First-principles data

According to r2SCAN+rVV10, a Zr2ReTc(331) slab in Fm-3m has a surface energy per unit area of 2.84 J/m².

According to r2SCAN, an IrBe(100) slab in Pm-3m has a surface energy per unit area of 2.63 J/m².

At the r2SCAN level, a MgPd2Zn(111) slab in Fm-3m shows a surface energy per unit area of 1.47 J/m².

According to r2SCAN+rVV10, a ThCr2Si2-type LuIr2Si2(103) slab in I4/mmm has a surface energy per unit area of 2.19 J/m².

According to r2SCAN, the (10-10) surface of Hf2S in P63/mmc has a surface energy per unit area of 1.84 J/m².

At the r2SCAN level, a B2 RuGa(211) slab shows a surface energy per unit area of 2.16 J/m².

According to r2SCAN+rVV10, a half-Heusler NbRuSb(100) slab in F-43m has a surface energy per unit area of 2.47 J/m².

At the r2SCAN level, a BaAgBi(10-11) slab in P63/mmc shows a surface energy per unit area of 0.54 J/m².

According to r2SCAN+rVV10, the (10-10) surface of CoAuSn2 in P-3m1 (no spin) has a surface energy per unit area of 1.28 J/m².

At the r2SCAN+rVV10 level, an AgTi2TaS6(2-1-12) slab in P-31m shows a surface energy per unit area of 0.46 J/m².

At the r2SCAN+D4 level, the (100) surface of Cu3TaTe4 in P-43m (another cut) (remark: may be polar) shows a surface energy per unit area of 0.64 J/m².

According to r2SCAN+rVV10, a K2Pd4In3(0001) slab in P-3m1 has a surface energy per unit area of 0.12 J/m².